KTaO3–LaScO3 heterointerface grown on KTaO3(001) by a dielectric-dependent hybrid + SOC (remark: this method failed a lab check: barrier for electrons) → ΔE_c (LaScO3 relative to KTaO3) 2.553 eV
In0.75Ga0.25Sb–In0.4375Al0.5625Sb heterointerface grown on InAs0.4375Sb0.5625(001) by HSE06 + SOC → ΔE_c (In0.4375Al0.5625Sb relative to In0.75Ga0.25Sb) 0.682 eV, ΔE_v (In0.75Ga0.25Sb relative to In0.4375Al0.5625Sb) 0.308 eV, calculated band gap of In0.75Ga0.25Sb 0.109 eV, calculated band gap of In0.4375Al0.5625Sb 1.099 eV